DFT results

- PtHfS4 in P-3m1, No. 164, -2% isotropic strain within the (0001) plane: HSE06+D3 volume 20.2 Å³ per atom
- TiRuPtAl in F-43m: MS2 volume 14.2 Å³ per atom
- ZnHg2Cd2Se5 in Cm, No. 8: DFT-LDA volume 26.6 Å³ per atom
- PbK6GeSe6 in Cm, No. 8: DFT (PBEsol) volume 32.5 Å³ per atom
- ordered Cd0.2Zn0.8Se in R3m, No. 160, -0.75% isotropic strain within the (0001) plane: DFT (PBEsol) volume 23.2 Å³ per atom
- YSeO in Cmce, No. 64: DFT (PBEsol) volume 17.5 Å³ per atom
- Ga2IrSc in Cmcm, No. 63, external pressure of 1.5 GPa: PET-OMat-S (machine-learned potential) volume 16.9 Å³ per atom
- Sn3C in P63mc: OFR2 volume 23.4 Å³ per atom
- Ga4AlN2As3 in R3m, -0.5% biaxial strain in the (0001) plane: DFT-LDA volume 17.3 Å³ per atom
- Sr2BiSbO6 in R-3: r2SCAN+SOC volume 14.8 Å³ per atom
- Cd4ZnSe2Te3 in Imm2: Stillinger-Weber (force field) volume 30.2 Å³ per atom
- IrMgSb in F-43m, No. 216: PET-OMat-S (machine-learned potential) volume 20.4 Å³ per atom
- Ga2AsSb in R-3m: DFT (PBEsol) volume 20.9 Å³ per atom
- NiAlBaGe2 in F222, No. 22: DFT (PBEsol) volume 19.8 Å³ per atom
- SnCu4 in I4/m, No. 87, -1.6% isotropic strain within the (001) plane: DFT (PBEsol) volume 13.1 Å³ per atom
- GaAlP2 in P3m1: DFT-LDA volume 20.1 Å³ per atom